Calculated properties

compound, symmetry, theory, volume [Å³ per atom]
Sr3LaAsTe2Se, R3m, r²SCAN+rVV10, 33.3